Calculated properties

formula & symmetry & theory & energy of formation [eV/atom] \\
\hline
GeSSe & P21/m & optB88-vdW & -0.22 \\